Task: estimate the r2SCAN ΔSCF result for the Sn_Hf-Sn_Hf associate in monoclinic hafnium oxide (charge -2, atom: Sn with 6 O at 1.98 to 2.14 Å, part of the defect) (remark: such values missed their lab check, which had only other elements).
Answer: Sn 3d XPS chemical shift vs. Sn on the Hf site (q = 0) -0.66 eV, Sn 3d initial-state CLS vs. Sn_Hf (q = 0) -0.47 eV and final-state relaxation contribution to the Sn 3d BE shift (reference: Sn on the Hf sublattice at charge 0) -0.19 eV